Calculated properties

compound	symmetry	system	functional	remark	result
aqueous Si(OSiH$_3$)(OH)$_2$-OSiH$_3$ + F⁻ reaction (Si–O cleavage, SiO$_2$ cluster model)	-	3 extra explicit H2O, [etchant] = 1 M, associative pathway	ωB97M-V/SMD//B3LYP-D4	this method missed its lab check	gas-phase electronic contribution to the activation free energy at 25 °C -106.9 kJ mol⁻¹; implicit solvation contribution to the free energy barrier at 25 °C 91.3 kJ mol⁻¹; zero-point correction to the Gibbs free energy barrier at 25 °C 16.2 kJ mol⁻¹; thermal enthalpy term ΔH‡_therm of the Gibbs energy of activation at 25 °C -8.2 kJ mol⁻¹; entropic barrier −TΔS‡ at 25 °C 73.9 kJ mol⁻¹
amorphous In-Zn oxide (In:Zn = 1:1)	-	O atom (bonded to 1 In and 3 Zn; 3.43 Å from the defect) at interstitial H (charge -1; as a hydroxyl; nearest metals Zn at 2.5 Å, Zn at 2.6 Å, Zn at 2.7 Å, In at 2.8 Å and Zn at 3.0 Å)	r2SCAN meta-GGA	such values missed their lab check; a learned potential made the glass; it may ionize in a larger cell; metals trap two of the electrons, and in HSE06 such forms are almost never as stable as charge +1; includes a lasting rearrangement of the glass	NQCC C_Q for ¹⁷O -1.04 MHz; quadrupolar asymmetry parameter η$_Q$ 0.73
on Mo(111), the step SiHOC(CH$_3$)(CHC(CH$_3$)(O))(a) → acac(a) + SiH(a)	-	acac: acetylacetonate	RPBE//rev-vdW-DF2	the barrier may be far too high, as the path may not begin at the reactant's lowest pose; no saddle, as the path falls straight to the products	maximum energy along the proposed reaction path, relative to the adsorbed reactant 0.35 eV
O vacancy near the amorphous SiO$_2$/amorphous InGaZnO$_4$ interface	-	4.3 Å deep in the a-SiO$_2$ layer measured from interface 2, bonded to 2 Si	HSE06 hybrid DFT	one site in one model	net spin polarization N↑ − N↓ in charge state +2 0.00 μB; nearest Si–Si spacing across the vacancy for q = +2 5.47 Å
a-Ga$_2$O$_3$	-	Ga atom (bonded to 5 O at 1.85 to 2.15 Å), sample 1, generated by quenching, no defect introduced	r2SCAN meta-GGA	such values missed their lab check; a learned potential made the glass	gallium-71 quadrupolar coupling C_Q 17.5 MHz; quadrupolar asymmetry parameter η$_Q$ 0.37
Y-doped layered hexagonal Al$_{0.83}$Sc$_{0.17}$N (8.33% of cation sites, layers held flat)	-	zero pressure, one Al$_{36}$Sc$_8$Y$_4$N$_{48}$ SQS	DFT-LDA	not checked against measurements	a 3.399 Å; c 4.263 Å
acidic hydrolysis of SiH(SiH$_3$)$_2$–F (a cluster model for Si after halogen-based etching) at its Si–F bond by H$_3$O⁺ in water	-	3 extra explicit H2O, [etchant] = 1 M, associative pathway	r2SCAN-D4/SMD//B3LYP-D4	this method missed its lab check; probably too high, as the hydronium must stay beside the bond	Gibbs energy of activation at 25 °C taken as the largest increase from the reactants or any preceding minimum 84.8 kJ mol⁻¹; log₁₀(k$_{TST}$/s⁻¹) per bond (25 °C, [etchant] = 1 M) -2.1
the aqueous cleavage of the Si-Ge bond of Si(OSiH3)3-GeH3 (a cluster model of SiGe under its native oxide) by HF	-	3 further explicit waters, etchant at 1 mol/L, associative path	ωB97M-V/SMD//B3LYP-D4	this method missed its lab check; a structure keeps a stray imaginary mode	second-intermediate free energy referenced to the free reactants (bond broken, entering group bonded to the centre, 25 °C) 36.4 kJ mol⁻¹
SiO$_2$ (amorphous)	-	one HF molecule, at the bottleneck of one simulation cell, within a ring of 10 Si and 10 O, centered 2.52 Å from the nearest atom of the unperturbed glass, shortest contact H···O 2.42 Å	r2SCAN on r2SCAN+rVV10 geometries	not checked against measurements; a learned potential made the glass; a lower path may be missing	activation energy for permeation, from the gas phase to the top of the easiest path through the glass -0.13 eV; bottleneck energy of the easiest diffusion path through the glass, relative to the most stable site 0.22 eV
Li2PtSb	F-43m	r2SCAN structure	r2SCAN with spin–orbit coupling	-	ρ₀ × λ, isotropic constant electron mean free path 12.3 ×10⁻¹⁶ Ω m²
Ru$_2$Si	Pnma	suspended (010)-oriented film, 0.4 nm in thickness,, 2-layer slab	PBEsol + non-self-consistent spin-orbit coupling on rescaled r2SCAN geometries	-	Fermi-level DOS per atom 0.713 states/(eV atom)
sphalerite-type AlN with Mg and Ti occupying 8.33% and 8.33% of the cation sublattice, respectively	-	zero pressure, one Al$_{40}$Mg$_4$Ti$_4$N$_{48}$ SQS	r2SCAN+rVV10	-	effective coordination number of aluminum 4.0; average bond length of Al 1.894 Å; effective coordination number of titanium 4.0; average bond length of Ti 1.916 Å; effective coordination number of magnesium 4.0; average bond length of Mg 2.041 Å
the aqueous reaction HBr + GaCl2(NH2)(H2O) → NH3 + GaBrCl2(H2O)	-	undissociated molecules at 1 mol/L in pure water, no explicit solvent	ωB97M-V/C-PCM//B3LYP-D4	checked against only a few measurements	reaction free energy at 25 °C -8.2 kJ mol⁻¹
initially bare monoclinic ZrO2(-111), after adsorbing 1.5 HCl per nm²	-	reaction HCl(g) → HCl(surface, split or whole), 1.33 nm² cell	rev-vdW-DF2//r2SCAN+rVV10	not checked against measurements	mean reaction energy between zero coverage and this coverage -1.86 eV; mean energy of reaction for raising the coverage from 0.8 per nm² to this value -1.85 eV
gaseous AlBr2Cl	-	at 10 Pa with 100 Pa N$_2$ as the bath gas	unimolecular rate theory on ωB97M(2)//PBE0-D3(BJ)	the same calculation in ωB97M-V missed its lab check on main-group rates	log10 of the upper-bound overall first-order rate of one-step unimolecular decomposition in s⁻¹ at 100 °C -42.9; log10 of the upper-bound overall first-order rate of one-step unimolecular decomposition in s⁻¹ at 200 °C -31.2; log10 of the upper-bound overall first-order rate of one-step unimolecular decomposition in s⁻¹ at 300 °C -23.6; log10 of the upper-bound overall first-order rate of one-step unimolecular decomposition in s⁻¹ at 400 °C -18.3
amorphous Si$_{36}$F$_8$O$_{68}$ representing fluorosilicate glass (SiOF) with 7 at.% F	-	one HCl molecule	transition-state theory on r2SCAN+rVV10	not checked against measurements; the glass is a bond-switching model; may hold only below about 10^5 Pa; uncertain by an order of magnitude or more; a real film may be far more permeable	decadic logarithm of the gas permeability coefficient in mol/(m s Pa), low-concentration limit, 25 °C, median of 5 model cells -25.9
Cu (copper)	Fm$\bar{3}$m	[111] tensile test under a steady hydrostatic tensile preload of 2 GPa, otherwise free to deform, stress and strain zeroed after preloading	r2SCAN meta-GGA	past the first instability in r2SCAN	strain perpendicular to both the pulling direction and [1$\bar{1}$0] at 12.5% axial extension -2.1 %; strain perpendicular to both the pulling direction and [1$\bar{1}$0] at 15% axial extension -2.3 %; strain perpendicular to both the pulling direction and [1$\bar{1}$0] at 15.6% axial extension -2.4 %; strain perpendicular to both the pulling direction and [1$\bar{1}$0] at 16.2% axial extension -2.5 %; strain perpendicular to both the pulling direction and [1$\bar{1}$0] at 17.5% axial extension -2.6 %; strain perpendicular to both the pulling direction and [1$\bar{1}$0] at 20% axial extension -2.8 %
SiO$_2$-on-silicon system with (001) substrate orientation	-	O atom (bonded to 1 H at 0.98 Å and 1 Si at 1.60 Å with an angle of 122°; 3.2 Å from the defect's centre; 3.9 Å into the amorphous SiO2 from the interface) at a Si dangling bond (backed by three O) with added NH2 (charge 0; 2.7 Å into the amorphous SiO2 from the interface) in a stack	HSE06 ΔSCF	atoms' shifts narrowly missed their lab check; one small model of the interface	E$_B$ − ⟨E$_B$⟩ for O 1s (average taken inside the amorphous SiO$_2$ without the defect) -0.57 eV
gas-phase dissociation PHMe⁺ → PMe⁺ + H	-	-	ωB97M-V//ωB97X-D3(BJ)	not checked against measurements	dissociation energy at 0 K 3.35 eV
Si substituting for Co at the asymmetric 61.9° grain boundary (1 -5 5)/(-7 -1 1) (Σ17) in fluorite CoSi2	-	antisite coverage 3.96 atoms/nm², most stable arrangement identified	PBEsol + Landauer transport	the same calculation in r2SCAN missed its lab check on pure metals' clean boundaries; includes any change in the boundary's own structure; may not be converged	solute-induced increase in specific grain boundary resistance -0.72 fΩ m²
orthorhombic Pca2_1 ZrO$_2$ with Gd and Ge on 6.25% and 3.12% of the cation sites and compensating V_O on 1.56% of the O sites	-	zero pressure, one Zr$_{29}$Gd$_2$GeO$_{63}$ SQS	r2SCAN meta-GGA	not checked against measurements	⟨ε$_∞$⟩ 4.93
LiRuGa$_2$	Fm$\bar{3}$m	Fuchs–Sondheimer p = 0, no grain-boundary scattering, averaged over orientations	PBEsol + a Boltzmann size-effect model	not checked against measurements; its bulk resistivity comes from a calculation that missed its lab check	ρ$_{film}$ (5 nm, 295 K) 26.9 μΩ·cm; ρ$_{film}$ (10 nm, 295 K) 22.6 μΩ·cm; ρ$_{film}$ (20 nm, 295 K) 20.5 μΩ·cm; ρ$_{film}$ (50 nm, 295 K) 19.3 μΩ·cm
the gas-phase dissociative ionization e⁻ + SnH2I → SnH2⁺ (as loosely held pieces) + I + 2 e⁻	-	-	r2SCAN-D4//ωB97X-D3(BJ)	not checked against measurements	thermochemical onset at 0 K 9.74 eV
gas-phase reaction GaMe2(iPr) → GaMe2 + iPr	-	-	r2SCAN-D4//PBE0-D3(BJ)	not checked against measurements	reaction enthalpy for bond cleavage at 298 K 247.9 kJ mol⁻¹
ordered Hf$_{0.5}$Zr$_{0.5}$O$_2$	Pc	platinum at the hafnium position, N↑ − N↓ equivalent to 1 μB at q = -1 and 0 μB at q = -2, higher-lying local minimum at q = -2	HISS	such values missed their lab check	E$_{rel}$ (q = -1, from the q = -2 geometry) 1.51 eV; E$_{rel}$ (q = -2, from the q = -1 geometry) 1.56 eV
Cl-atom loss on electron ionization of gaseous Sb(CF$_3$)Cl$_2$ (products: Sb(CF$_3$)Cl⁺ + Cl + 2 e⁻)	-	-	r2SCAN-D4//ωB97X-D3(BJ)	not checked against measurements	thermochemical onset at 0 K 12.12 eV
In/Sb co-substituted anatase TiO$_2$ with 4 In and 4 Sb on the Ti sublattice per 8 f.u.	-	energetically most favorable arrangement found, stress-free (I$\bar{4}$m2), referred to the ideal anatase cell with a ≤ b	DFT (PBEsol)	not checked against measurements	lattice constant a 3.972 Å; b-axis lattice constant 3.972 Å; lattice constant c 10.585 Å; volume per formula unit 41.76 Å3
HfO$_2$ in the tetragonal P42/nmc phase with 9.38% cerium substitution on the cation sublattice	-	zero pressure, one Hf$_{29}$Ce$_3$O$_{64}$ SQS	HSE06 on r2SCAN+rVV10 geometries	not checked against measurements	computed band gap (counting any defect levels) 4.11 eV
GaN (gallium mononitride)	-	nitrogen interstitial complexed with the hydrogen interstitial, charge 0, C1 symmetry, local vibrational mode: the highest of 8, mainly a stretch of N-H	r2SCAN meta-GGA	-	wave number within the harmonic approximation 3268 cm-1; ω$_{harm}$ (defect H → D) 2385 cm-1; ν̃_harm (¹⁴N → ¹⁵N at an N 1.02 Å from the defect H) 3262 cm-1
bare W(110)	-	inhibitor layer of trimethoxy(phenyl)silane (bound by SiPh(OMe)3 → SiC9H13O3* + ½ H2), 1.48 nm² cell, 0.7 molecules per nm²	r2SCAN+rVV10	-	work function φ 3.57 eV
La on Pt's site in free-standing monolayer 1T-PtSe2	-	-	rev-vdW-DF2	not checked against measurements	formation energy when neutral (from double-hcp La and fcc Pt) -2.65 eV
elementary step SiBr$_2$CH$_3$* + * → SiBrCH$_3$* + Br* on tetragonal MoSi$_2$(112) with Si termination	-	-	rev-vdW-DF2	-	d(Si–Br) at the transition state for the bond being cleaved 2.63 Å; ν$_{imag}$ of the transition state (magnitude, slab frozen) 27 cm-1; net adsorbate charge at the transition state from Bader analysis -0.35 e; E$_{ZPE}$(TS) − E$_{ZPE}$(IS) -0.02 eV